Computed values

| crystal | symmetry | system | theory | remark | result |
|---|---|---|---|---|---|
| gas-phase reaction e + AuCl → Au⁺ + Cl + 2e | - | - | PBE0-D3(BJ)//ωB97X-D3(BJ) | not checked against measurements | thermochemical onset at 0 K 12.19 eV |
| reaction Ru(C6H6)(chd)* → Ru(cyclo[CCHCHCHCHCH])(chd)* + H* on Ru(0001) precovered with 7.5 NH per nm² | - | 1.59 nm² cell, chd: 1,3-cyclohexadiene | optB88-vdW//rev-vdW-DF2 | the same calculation in rev-vdW-DF2 missed its lab check on clean surfaces' barriers; it binds differently on the clean surface | ΔΔE_TS (covered − clean, each vs. gas phase) 0.95 eV |
| hydroxylated monoclinic HfO2(-111), with 2.3 terminal OH and 2.3 bridging OH per nm², after replacing 4.6 OH per nm² by Cl | - | 1.31 nm² cell | r2SCAN+rVV10 | - | VBM position of the slab on the absolute vacuum scale -7.57 eV; lowest empty electronic level of the slab, measured from vacuum -3.18 eV |
| phosphorus-doped Si3Ge (space group P-4m2) at a dopant concentration of 1.5×10²¹ cm⁻³ (12.5% of the germanium sites) | - | ordered alloy, periodic array of neutral dopants, at the undoped r2SCAN lattice, no spin-orbit coupling | LAK on r2SCAN geometries | not checked against measurements | rigid-band Fermi level above the CBM of the pristine host at the same electron density 0.499 eV; DOS at the Fermi level in the rigid-band approximation (undoped host, same electron density) 7.3e+21 per eV per cm³ |
| a-Si3N4 with an areal density of 4.3 per nm² for NH2 and 4.3 per nm² for NH | - | reaction N-H* + Ru(EtCp)2 → N-Ru(EtCp)* + EtCpH (Ru(EtCp)2 = bis(ethylcyclopentadienyl)ruthenium) at a full inhibitor layer of 2,2,6,6-tetramethyl-3,5-heptanedione (enol) (bound by Hthd + NH2* → C11H19O2* + NH3; 1.7 per nm²), 1.16 nm² cell | r2SCAN+rVV10 | not checked against measurements; from a constrained structure, not a true saddle; its edge-sharing tetrahedra may be unusually reactive; one patch of a glass that a learned potential made; the slab has a lower form | ΔE‡ relative to the separated reactants 7.54 eV; activation barrier from the adsorbed state 8.32 eV; E_TS(inhibited) − E_TS(uninhibited), each at its best site 5.92 eV |
| BN | F-43m | Ta on B's site, neutral, 2 unpaired electrons, 1e20 defects/cm³ | HSE06 (partly with r2SCAN force constants) + T-matrix and Boltzmann transport | the same calculation in r2SCAN missed its lab check; leaves out scattering by the defect's spin or reorientation; the force constants are rough | average phonon-defect scattering rate at 3 THz due to force-constant changes only 2.1 ns⁻¹; average phonon-defect scattering rate at 4 THz due to force-constant changes only 10 ns⁻¹; average phonon-defect scattering rate at 6 THz due to force-constant changes only 460 ns⁻¹; average phonon-defect scattering rate at 8 THz due to force-constant changes only 260 ns⁻¹; average phonon-defect scattering rate at 12 THz due to force-constant changes only 130 ns⁻¹; average phonon-defect scattering rate at 16 THz due to force-constant changes only 140 ns⁻¹ |
| α-cristobalite SiO2(101) with 4.9 single silanols per nm² | - | reaction O-SiMe3* + NH2 → O-SiMe2(CH2)* + NH3 (hydrogen abstraction by a radical; following O-H* + SiMe3(NMe2) → O-SiMe3* + HNMe2; the grafted Si is bonded to one O of the surface), 1.63 nm² cell | RPBE//r2SCAN+rVV10 | not checked against measurements; depends on whether the radical takes a hydrogen bond | activation energy from the adsorbed state 0.39 eV; ΔE_TS with reactants at infinite separation as reference 0.25 eV; barrier for the back reaction of the adsorbed products 0.59 eV |
| free-standing (01-12)-cut membrane of corundum-structured Al2O3 (R-3c) comprising 8 cationic layers | - | indexed on a 4.8 × 4.8 × 13.0 Å cell, in-plane lattice relaxed, with areas as cut, bare | r2SCAN on r2SCAN+rVV10 geometries | not checked against measurements | surface energy σ (mean of both faces) 1.95 J m⁻²; energy relative to the bulk α (corundum, R-3c) phase 370.2 meV per cation; absolute electrostatic potential energy difference between the vacuum regions on either side of the slab 0.00 eV |
| thermal ALD of RuAl on Al-terminated RuAl(100) from RuO4, then AlCl3, then H2 | - | doses: 10 Pa for 2 s then 100 Pa for 10 s then 100 Pa for 10 s, with 5 s purges | a mean-field microkinetic model on rev-vdW-DF2 (worse than guessing on published processes) | this model missed its lab check; saturation is unsure, as dense layers rebuild the surface; no growth of RuAl, with solid Al2O3 favoured; that may be false, as this functional puts deposition too far uphill | net growth per cycle (GPC) of Al at 100 °C 0.00 atoms/nm²; net growth per cycle (GPC) of Ru at 100 °C 0.00 atoms/nm²; net growth per cycle (GPC) of Al at 200 °C 0.00 atoms/nm²; net growth per cycle (GPC) of Ru at 200 °C 0.00 atoms/nm²; net growth per cycle (GPC) of Al at 400 °C 0.0096 atoms/nm²; net growth per cycle (GPC) of Ru at 400 °C 0.0098 atoms/nm² |
| layered hexagonal (held flat) Al0.75Sc0.25N with La on 8.33% of the cation sites | - | clamped to the wurtzite phase's (0001) plane at +1% biaxial strain, one quasi-random Al32Sc12La4N48 cell | HSE06 on r2SCAN+rVV10 geometries | not checked against measurements | anion-aligned VBM shift from the wurtzite film 0.76 eV; energy of the lowest unoccupied state measured from the wurtzite film's, with the anions as the common reference -0.44 eV |
| CaAu5 | F-43m | r2SCAN structure | r2SCAN + SOC + Boltzmann transport with a constant mean free path | the same calculation in r2SCAN missed its lab check | 1/(e·abs(mean R_H)) at 295 K 3.30 ×10²² cm⁻³; Hall mobility per nm of mean free path at 295 K 0.950 cm²/(V s) |
| isolated neutral Y–Tl diatomic system | - | lowest electronic state found, spin-unrestricted | scalar-relativistic r2SCAN | - | net number of unpaired electrons at 0.35 Å 0.00; net number of unpaired electrons at 0.4 Å 4; net number of unpaired electrons at 0.45 Å 6; net number of unpaired electrons at 0.5 Å 4; net number of unpaired electrons at 0.6 Å 4; net number of unpaired electrons at 0.7 Å 2 |
| gaseous LaS | - | name: lanthanum monosulfide | ωB97X-D3(BJ) | - | zero-point energy E_ZP 0.031 eV; harmonic vibrational frequency 496 cm^-1 |
| clean C54 TiSi2(001) surface | - | surface Si atom (bonded to H, Si and 4 Ti; level with the adsorbate-free surface's top heavy atom) beside reacted HBr (split into Br (on Ti) and H (on Si and Ti)), coverage 0.64 per nm² | r2SCAN+rVV10 | the thin slab distorts; the surface is metastable, as it has a lower form; other products may be lower | silicon–hydrogen bond length 1.66 Å; interatomic distance between bonded Si atoms 2.53 Å; minimum Si–Ti bond length 2.61 Å; maximum bond distance r_max(Si–Ti) 2.99 Å |
| InGaZnO4 in the amorphous phase | - | O atom (bonded to 1 In and 2 Ga; to 1 In and 3 Ga without the defect; 1.78 Å from the defect) at an O vacancy (charge +2; the missing O was bonded to 2 Ga and 1 Zn; nearest metals Ga at 2.3 Å, Zn at 2.4 Å, Ga at 2.4 Å, Ga at 3.1 Å and In at 3.5 Å) | r2SCAN meta-GGA | such values missed their lab check; a learned potential made the glass | ¹⁷O C_Q -4.75 MHz; electric field gradient asymmetry parameter 0.86 |
| amorphous indium zinc oxide (In:Zn = 1:1 in atomic ratio) with interstitial hydrogen | - | mean over sites | HSE06 (relaxed in HSE06) | a learned potential made the glass; not checked against measurements; the RPA puts such levels lower in energy; some of its traps are shallow in r2SCAN, and may ionise in a larger cell | charge-state transition level (+/-) under the CBM -0.92 eV; depth of the ε(+1/-1) transition level below the CBM, after any downhill hop at each charge -0.91 eV; charge transition level ε(+1/-1) below the CBM with the -1 state restricted to the hydride -1.17 eV |